Calculated properties

compound & space group & system & method & remark & density of states within about 0.4 eV of the Fermi energy [states/eV per atom] \\
\hline
ordered SrMg$_{2}$In$_{0.5}$Ga$_{1.5}$ & No. 115 & neutral indium-on-gallium antisite defect (In$_{Ga}$) (4-fold site), 30-atom cell & PBEsol & - & 0.507 \\
TaW3Se5Te3 & P3m1 & neutral Se interstitial, 48-atom cell & HSE06 & doubtful: the cells may differ in a second way, such as a distortion that only some of them made, so their differences needn't come from the stated change & 0.261 \\